According to SevenNet-0 (machine-learned potential), Li6CdCl8 [Fm-3m] (remark: without LO-TO splitting) has an ω_max(Γ) of 340 cm⁻¹.